DFT results

Task: estimate the r2SCAN result for AgAu$_{3}$Ga$_{3}$ (No. 42).
Answer: mean distance from Au to its 12 nearest neighbours 2.910 Å

Q: What does HSE06 give for a neutral vacant Pd site (Va$_\text{Pd}$) (next to 3 Lu and 6 Sn) in LuPdSn (No. 157) (27-atom cell)?
A: The density of states within about 0.4 eV of the Fermi level is 0.335 states/eV per atom.